Computed values

Compound & Symmetry & Method & Remark & Highest phonon wavenumber at q = 0 (without LO–TO splitting) [1/cm] \\
\hline
Bi4Ga2MgSrBa & Cm & SevenNet-l3i5 (machine-learned potential) & without LO-TO splitting & 173 \\